Relaxed structures from a DFT study of interstitial C near the interface of amorphous HfO2 on amorphous InGaZn4O7

They can include metastable forms and reference structures, such as a clean host or a free molecule. Learned potentials proposed many of the starting structures, and made any amorphous part.

A periodic cell (CGa22Hf80In22O314Zn88), relaxed in HSE06:
527
Lattice="11 11 0 -11 11 0 0 0 26.5684" pbc="T T T"
O -6.511 8.597 0.089
O 4.398 8.702 0.154
O 0.031 17.871 0.459
Zn -0.63 1.911 0.584
In 2.64 2.819 0.594
O 2.972 6.535 0.604
O -0.044 7.112 0.557
O 10.647 10.839 0.589
O 3.057 17.429 0.641
O -1.33 19.921 0.737
O -4.157 9.034 0.838
O -1.285 9.517 0.878
In 1.502 13.422 0.9
O 6.783 9.075 0.974
C 9.715 10.164 1.04
Zn -3.635 7.138 1.091
Zn 0.166 10.779 1.058
Zn -3.686 18.183 1.058
O -8.916 9.907 1.199
O 1.563 4.433 1.312
O -4.771 5.589 1.271
Zn -5.086 12.757 1.316
O -4.853 16.566 1.281
Zn -7.963 8.281 1.436
Zn 2.844 8.393 1.419
O 1.86 9.989 1.543
O -5.845 10.965 1.529
Zn 5.65 12.993 1.51
O 1.394 15.39 1.535
In -2.993 10.565 1.554
O 5.157 11.081 1.56
In 7.763 10.812 1.803
Zn 4.42 6.084 1.952
O -0.156 12.567 2.046
Zn 4.416 16.768 1.987
Zn -0.804 18.432 2.116
Zn -0.829 7.934 2.185
Zn -7.682 11.054 2.203
Zn 3.32 11.049 2.251
O -3.201 12.455 2.311
Zn -5.381 9.15 2.443
O -5.697 14.211 2.435
Zn 5.515 9.146 2.521
O -8.424 12.867 2.483
O 5.057 14.606 2.478
Ga -1.839 2.49 2.565
O 7.408 12.731 2.604
O 2.607 12.842 2.574
O -2.226 4.26 2.724
Zn -4.181 4.402 2.735
O -2.155 15.112 2.716
Zn -4.153 15.352 2.66
O -2.584 7.325 2.791
O -6.636 7.771 2.823
Ga -1.709 13.364 2.79
O -2.602 18.15 2.774
O 4.196 7.832 2.882
Zn 1.495 5.186 3.081
Zn 1.439 16.161 3.269
Zn 0.93 1.996 3.593
O 3.484 5.427 3.586
O 0.137 6.496 3.623
O 6.993 9.946 3.649
O -3.939 9.985 3.554
O 3.357 16.51 3.714
O 0.071 17.472 3.687
Zn 0.95 12.835 3.76
In -7.25 14.242 3.77
O -0.728 9.167 3.932
In 3.635 14.26 3.859
O -0.767 20.145 3.921
O -7.04 10.555 4.01
In -2.03 5.77 4.138
O 3.987 10.592 4.08
In -2.065 16.646 4.192
O -0.955 1.895 4.257
Zn 8.252 8.616 4.312
O 1.719 3.603 4.37
Zn -2.782 8.714 4.438
Zn -5.238 11.218 4.37
Zn 5.779 11.28 4.423
O -1.059 12.87 4.523
O 1.649 14.533 4.508
Ga 3.705 18.176 4.491
O -4.009 4.952 4.645
Ga 3.598 7.045 4.614
O 2.182 8.363 4.604
Zn 10.152 10.951 4.624
O -4.034 15.869 4.589
O 2.183 19.355 4.575
Zn -0.856 10.932 4.737
Ga 0.408 7.929 4.769
Ga 0.379 18.957 4.771
O -9.726 11.345 5.049
O -5.988 13.088 5.014
O 5.004 13.138 5.027
O 1.255 11.298 5.13
Ga 2.722 10.032 5.21
Ga -8.304 10.056 5.183
Zn -4.633 14.357 5.549
Zn 6.371 14.405 5.526
O -2.749 7.226 5.685
O -5.992 7.436 5.735
O 5.018 7.41 5.717
O -2.773 18.181 5.659
Zn 1.005 4.73 5.842
O -0.992 4.977 5.829
O -1.042 15.928 5.897
Zn -1.428 3.048 5.967
Zn 0.952 15.666 6.003
Zn -4.527 6.184 6.129
O -2.12 10.42 6.112
O 8.956 10.552 6.099
Zn -1.455 14.02 6.144
Zn -4.533 17.156 6.09
O 2.369 6.093 6.216
O -5.003 10.88 6.365
O 5.998 10.882 6.41
O 2.196 17.021 6.502
Ga 1.186 1.357 6.615
O 0.075 7.921 6.575
O 0.018 18.942 6.565
Ga 1.176 12.334 6.688
O 7.788 13.45 6.68
Zn -5.686 9.032 6.792
Zn 5.323 8.988 6.823
Zn -6.348 12.32 6.765
Zn 4.669 12.339 6.771
O -3.255 13.419 6.75
O 0.431 2.994 6.851
O 3.268 9.499 6.921
O -7.688 9.614 6.878
Ga -3.334 11.512 6.948
Ga 7.681 11.548 6.936
O -5.67 15.508 6.904
O 5.32 15.528 6.93
O 0.412 13.955 6.984
In -1.562 6.569 7.32
Zn -0.835 9.557 7.346
In -1.584 17.586 7.331
Zn -0.851 20.597 7.333
O 2.856 12.13 7.409
O -8.162 12.206 7.412
Zn 3.678 5.321 7.473
Zn 2.007 7.681 7.547
Zn 3.659 16.292 7.523
O 0.202 0.259 7.721
O 0.112 11.263 7.739
Zn 1.837 18.537 7.695
O -3.401 5.559 7.997
O -3.409 16.551 7.997
O -4.689 8.369 8.379
O 6.271 8.357 8.426
Ga -8.363 10.472 8.465
Ga 2.664 10.456 8.511
O -5.773 13.045 8.504
O 5.249 13.038 8.509
In -4.464 14.702 8.468
In 6.557 14.694 8.454
Zn 0.616 3.893 8.66
O -0.346 5.577 8.723
O -1.648 8.395 8.73
O 7.698 11.282 8.744
O -0.331 16.596 8.729
O -1.631 19.424 8.736
O 3.486 6.883 8.778
O -3.319 11.27 8.755
Zn 0.629 14.897 8.767
O 2.574 4.166 8.914
O 1.466 9.078 8.884
O 3.494 17.891 8.921
O 1.474 20.062 8.865
O 2.59 15.13 8.96
Zn -7.7 13.373 9.205
Zn 3.324 13.352 9.228
Ga 0.26 0.932 9.437
Zn -6.393 8.369 9.501
Ga 0.243 11.92 9.465
In -4.27 6.477 9.639
O -6.822 10.269 9.599
O 4.191 10.253 9.642
Zn 5.75 11.533 9.61
Zn -5.277 11.554 9.611
In -4.273 17.515 9.621
Zn 4.558 8.316 9.676
O -0.304 2.603 9.789
In -3.336 9.361 9.81
In 7.698 9.367 9.822
O -8.949 11.771 9.84
O 2.046 11.792 9.832
O -0.337 13.583 9.833
O -5.653 15.945 10.068
O 5.366 15.898 10.058
In -0.13 8.927 10.24
In -0.079 19.96 10.291
In 3.288 5.556 10.431
O -0.894 10.867 10.387
O 10.121 10.907 10.389
Zn -2.761 12.367 10.442
Zn 8.284 12.365 10.426
O -3.663 14.135 10.418
O 7.389 14.135 10.406
Ga -0.73 5.919 10.46
In 3.316 16.5 10.482
Ga -0.723 16.945 10.466
O -2.571 6.115 10.889
O -4.954 7.993 10.881
O 6.217 8.061 10.936
O -2.567 17.13 10.863
O -6.956 13.134 11.049
O 0.533 18.142 11.05
O 0.473 7.154 11.078
O -4.123 11.003 11.092
O 6.931 11.019 11.096
O 4.09 13.097 11.052
Zn 5.594 14.339 11.375
Zn -5.458 14.379 11.389
O -2.097 8.875 11.479
In -7.672 10.997 11.539
O -2.015 19.889 11.489
O 3.732 7.331 11.585
In 3.349 11.018 11.556
Zn -2.575 15.285 11.614
Zn -2.559 4.271 11.651
O -0.54 4.564 11.71
O -0.575 15.568 11.702
Zn -0.233 2.63 11.753
Zn -0.244 13.636 11.79
O -9.405 9.818 11.939
O 1.598 9.914 11.984
Zn 2.017 8.048 12.111
O 2.301 15.603 12.091
O 3.709 17.898 12.116
O 2.413 4.727 12.161
Zn -1.561 10.618 12.241
Zn 2.046 18.962 12.172
Zn 9.447 10.636 12.263
O -1.928 12.595 12.291
O 9.097 12.613 12.31
Zn -8.262 13.714 12.404
Zn 2.761 13.686 12.423
Zn -2.731 18.416 12.514
Zn -2.689 7.392 12.557
Ga -5.838 7.948 12.608
Ga 5.163 8.022 12.595
O -6.296 9.735 12.58
O 4.758 9.828 12.64
Zn -4.641 10.785 12.945
O 1.028 1.859 12.956
Zn 6.437 10.818 12.957
O 1.023 12.876 12.991
Zn 0.577 5.484 13.075
Zn 0.572 16.44 13.067
O -5.871 15.001 13.219
O 5.164 15.02 13.169
O -4.443 7.028 13.431
O 6.519 7.022 13.408
O -7.256 11.931 13.458
O 3.708 12.003 13.469
O -2.831 15.091 13.532
O -2.797 4.116 13.572
Zn 3.509 16.145 13.6
O 1.469 7.154 13.731
Zn -9.943 10.847 13.693
Zn 1.055 10.893 13.717
Zn 3.464 4.975 13.836
O -4.468 12.611 13.804
O 6.573 12.64 13.798
O 1.378 18.116 13.776
O -1.412 6.671 13.876
O -0.788 9.972 13.874
Ga -2.744 13.266 13.857
Ga 8.305 13.287 13.889
O -1.485 17.664 13.858
O -0.797 20.967 13.912
Zn -4.493 5.089 13.993
Zn -4.511 16.094 13.952
Zn -0.215 8.132 14.309
O -3.83 9.597 14.285
O 7.199 9.58 14.282
Zn -0.277 19.095 14.345
O 2.919 3.138 14.424
O 2.973 14.243 14.435
O -0.056 4.289 14.63
O 4.502 8.143 14.63
Zn -6.925 10.252 14.609
Zn 4.081 10.302 14.599
O -0.069 15.265 14.621
O -6.469 8.2 14.715
Hf -6.201 13.207 14.712
Hf 4.828 13.265 14.671
O -8.806 9.701 14.88
O 2.216 9.754 14.932
Hf 1.08 2.657 14.999
Hf 1.152 13.711 14.989
O -1.707 12.512 15.17
O 9.36 12.574 15.212
Hf -1.748 16.241 15.298
Hf -1.699 5.275 15.356
Hf 2.595 7.719 15.417
Hf -2.251 10.328 15.371
Hf 8.764 10.288 15.418
O 3.137 16.767 15.416
Hf 2.576 18.709 15.418
Hf 6.533 7.836 15.512
Hf -4.491 7.852 15.539
O 3.051 5.747 15.553
O -3.712 5.912 15.625
O -10.037 11.805 15.56
O 0.975 11.877 15.609
O -3.756 16.873 15.595
O -6.226 11.667 16.035
O 4.78 11.712 16.006
O 5.149 14.792 16.03
O 0.651 7.938 16.125
O -2.519 8.353 16.113
O -5.963 14.749 16.086
O -2.531 19.328 16.123
O -2.785 3.785 16.248
O -2.832 14.738 16.205
O 0.648 18.936 16.158
O 7.547 11.481 16.522
O -0.73 10.004 16.608
O -3.448 11.443 16.569
O -0.76 20.958 16.704
O 1.79 3.297 16.807
O 1.845 14.317 16.82
Hf -9.696 10.239 16.867
Hf 1.324 10.282 16.869
O -5.605 6.577 17.026
O 5.412 6.581 17.019
O -5.125 9.101 17.018
O 5.849 9.12 16.951
O -1.155 6.034 17.143
Hf 3.407 15.624 17.077
O -1.223 16.997 17.056
Hf 3.361 4.593 17.228
O 2.916 8.73 17.199
O -8.082 8.773 17.168
Hf -2.255 13.067 17.207
Hf 8.736 13.081 17.235
Hf -4.388 4.739 17.382
Hf -0.895 8.05 17.441
Hf -4.403 15.7 17.378
Hf -0.85 18.96 17.526
Hf 5.855 11.078 17.645
Hf -5.144 11.054 17.681
O -9.061 11.695 18.014
O -0.741 14.491 18.017
O -0.755 3.503 18.091
O 1.955 11.7 18.082
Hf -6.547 7.927 18.203
Hf 4.512 7.922 18.186
O 2.956 17.215 18.243
O -0.838 1.023 18.274
O -0.846 12.023 18.308
O -3.754 13.827 18.312
O 7.26 13.899 18.345
O 3.03 6.215 18.423
Hf 0.906 2.273 18.509
Hf 0.917 13.303 18.512
O 4.886 15.266 18.483
O 0.356 9.365 18.626
O -6.091 15.253 18.555
O -3.299 16.779 18.722
O 0.412 20.303 18.686
O -3.292 5.839 18.765
O -2.221 8.66 18.917
O -2.235 19.648 18.936
O -6.249 9.868 18.985
O 4.765 9.883 18.954
O -3.505 11.265 19.03
O 7.499 11.313 18.98
Hf -1.412 16.092 19.145
O 0.172 17.652 19.147
O 2.359 3.772 19.197
Hf -1.422 5.093 19.208
O -5.922 12.481 19.241
O 5.094 12.5 19.195
O 2.315 14.797 19.225
O 0.354 6.834 19.388
Hf 9.36 10.6 19.546
Hf -1.634 10.601 19.576
O -5.34 7.402 19.809
O 5.656 7.439 19.854
Hf 1.844 16.71 20
Hf 4.185 14.239 20.075
Hf 1.879 5.634 20.151
Hf -6.792 14.219 20.159
Hf -3.321 7.645 20.253
Hf -3.763 12.98 20.3
Hf 7.212 12.998 20.305
Hf -3.314 18.681 20.325
O -2.346 3.658 20.427
Hf 1.075 8.725 20.366
O -8.587 10.536 20.435
O -2.311 14.586 20.352
O 2.822 18.632 20.442
O 0.646 1.96 20.491
Hf 4.377 10.977 20.542
O 0.649 12.975 20.519
Hf 1.208 19.956 20.485
O 2.423 10.265 20.572
Hf -6.604 10.977 20.58
O -0.038 4.649 20.749
O 2.739 7.522 20.746
O -0.021 15.651 20.728
O 8.981 12.153 20.808
O -1.974 6.405 20.925
O -2.008 12.096 20.875
O -2.029 17.356 20.945
O -0.109 10.305 21.045
O -0.178 21.41 21.011
O -5.039 14.433 21.082
O 5.899 14.414 21.11
O 3.602 16.061 21.105
O 3.331 12.656 21.171
O 3.53 4.874 21.292
O -2.637 9.495 21.293
O 8.342 9.537 21.298
O -4.788 11.516 21.446
O 6.176 11.532 21.425
O -7.535 12.655 21.403
Hf -0.944 2.723 21.562
Hf -6.299 7.365 21.623
Hf -0.964 13.724 21.559
Hf 4.701 7.403 21.7
Hf 1.594 11.674 21.824
O -6.25 9.425 21.867
O 4.759 9.469 21.875
Hf -9.395 11.78 21.932
O -0.092 19.008 22.021
O -4.271 7.931 22.123
O 0.001 7.953 22.08
O 6.723 7.996 22.185
O 1.461 17.067 22.212
O 1.408 5.856 22.376
Hf -0.671 16.881 22.391
Hf -0.767 5.892 22.465
O -5.301 5.861 22.627
O -9.348 9.673 22.578
O 1.609 3.034 22.716
O 5.749 5.901 22.657
Hf -4.335 9.983 22.651
Hf 6.621 10.053 22.719
O -3.133 13.546 22.702
O 7.855 13.509 22.717
Hf -1.081 20.871 22.815
Hf -1.079 9.854 22.86
O -0.132 12.169 22.938
O -0.221 1.136 22.96
O 1.593 9.747 23.029
O 1.808 14.389 23.048
Hf -4.474 15.065 22.963
Hf 6.56 15.066 22.956
Hf 3.039 15.811 23.082
O -0.718 3.924 23.23
Hf 2.82 4.474 23.239
O -0.666 14.937 23.175
O 3.542 18.295 23.312
O -2.731 5.503 23.399
O 3.641 7.507 23.402
Hf 1.533 18.897 23.449
Hf 1.595 7.68 23.465
O -6.373 14.416 23.521
O -2.758 16.424 23.499
O -2.71 10.86 23.581
O 8.317 10.858 23.616
O 4.65 14.516 23.625
O -2.138 8.268 23.769
O 2.348 12.049 23.776
O -2.155 19.239 23.765
O -8.832 11.857 24.007
Hf -3.875 7.091 24.083
Hf -3.906 18.059 24.082
O -5.322 11.6 24.207
O 5.784 11.653 24.253
O 0.034 17.631 24.339
Hf 0.566 2.48 24.465
O -0.038 6.741 24.485
O -4.893 8.924 24.462
O 6.092 8.928 24.543
Hf 0.57 13.511 24.47
Hf -3.228 12.53 24.6
Hf -7.004 12.715 24.572
Hf 7.76 12.501 24.661
O -0.042 20.514 24.67
O 2.433 5.861 24.763
O -0.247 9.719 24.765
Hf 4.041 12.947 24.845
Zn -1.859 4.236 24.899
Zn -1.875 15.153 24.85
O 2.558 16.658 24.865
O 2.484 3.299 25.036
Hf 1.837 10.461 24.991
O -3.985 14.489 25.003
O 7.265 14.586 24.988
O -1.474 13.14 25.081
O -5.372 6.144 25.206
O 2.254 19.531 25.249
O -1.375 1.982 25.296
O 5.566 6.145 25.25
O 2.107 8.459 25.305
Hf -7.07 7.173 25.425
Hf 3.937 7.272 25.459
Hf -1.089 18.857 25.475
Hf -1.134 8.113 25.638
O -0.056 4.177 25.707
O 3.684 11.072 25.724
O 2.385 13.934 25.664
O -0.024 15.079 25.737
O -7.333 11.091 25.849
O -2.787 7.003 25.887
Hf -9.309 10.447 25.86
O -2.804 17.905 25.886
Hf -5.443 10.197 26.042
Hf 5.596 10.25 26.091
O 0.815 11.889 26.061
Zn -5.193 15.417 26.235
Zn 5.973 15.452 26.24
O 1.17 1.519 26.313
Hf 1.095 5.687 26.324
O 7.263 11.513 26.381
O -3.84 11.566 26.359
O -6.369 13.653 26.385
O 5.093 13.69 26.351
Hf 1.239 16.451 26.411
